- C9H15ClN2O3 [P21]: r2SCAN+rVV10 compression modulus 16 GPa
- tetragonal LaPd6Bi [P4/mmm, no. 123]: r²SCAN compression modulus 128 GPa
- tetragonal La12YAl3 [P4/mmm, no. 123]: r²SCAN compression modulus 35 GPa
- monoclinic MgInSn4 [C2/m, no. 12]: r²SCAN compression modulus 49 GPa